Simulation summary

triclinic AuSc$_{15}$O$_{16}$(SeO$_{3}$)$_{8}$ (space group P1, no. 1) by r²SCAN -> energy of formation -2.59 eV/atom
Ce2ZrN3 (space group P-3m1) by r²SCAN -> energy of formation -1.78 eV/atom
rhombohedral K$_{2}$Ba$_{5}$F$_{12}$ (space group R$\bar{3}$m, no. 166) by r²SCAN+rVV10 -> energy of formation -3.93 eV/atom
cubic Hf$_{3}$Cu$_{4}$Sn$_{4}$ (space group P$\bar{4}$3m, no. 215) by r²SCAN -> energy of formation -0.23 eV/atom